DFT results

Q: What does PBEsol+DMFT give for P$_\text{Se}$ (site 1 of 4) in MoTaS$_2$Se$_2$ (P3m1, no. 156) (1 in 12)?
A: The maximum dynamically screened moment of a d shell in the paramagnetic state is 0.068 μ_B and the maximum instantaneous local moment of a d shell is 1.760 μ_B.

Task: estimate the DFT (PBEsol) result for Al$_2$PdLa$_2$ (C2/m, no. 12).
Answer: formation energy from the elements -0.58 eV per atom

Task: estimate the PET-OMat-S (machine-learned potential) result for Au$_3$Na$_2$KC$_6$ (C2/m, no. 12).
Answer: mean atomic volume 21.1 Å^3/atom

Task: estimate the HSEsol result for a (010)-oriented surface of Ga$_2$CuAsSe$_2$ (Cmc2$_1$, no. 36) (3.4 Å film).
Answer: calculated band gap 2.47 eV

Q: What does r2SCAN+SOC give for v$_\text{Ga}^{0}$ in Ga$_2$Hf$_5$N$_3$ (R$\bar{3}$m, no. 166) (40-atom cell)?
A: The N(E) within ~0.4 eV of E$_F$ is 0.381 states/eV per atom.

Q: What does DFT (LDA) give for a (100)-oriented surface of NbTa$_3$P$_4$ (Imm2, no. 44) (6.6 Å film) (remark: doubtful: it includes the strain energy of another functional's geometry)?
A: The surface formation energy is 2.89 J/m².

Q: What does DFT (r2SCAN) give for PtNiRh$_8$Hf$_6$ (I4/mmm, no. 139)?
A: The volumetric mass density is 13.88 g/cm³, the mean nearest-neighbor separation is 2.693 angstrom, the lattice constant a is 6.247 angstrom, the unit-cell parameter c is 13.17 angstrom, the Ni–neighbour distance averaged over the 14 closest atoms is 2.945 angstrom and the Pt–neighbour distance averaged over the 14 closest atoms is 2.978 angstrom.

Task: estimate the DFT (r2SCAN) result for IrLaMgSi$_2$ (I$\bar{4}$m2, no. 119).
Answer: N(E) within ~0.2 eV of E$_F$ 0.419 states/eV per atom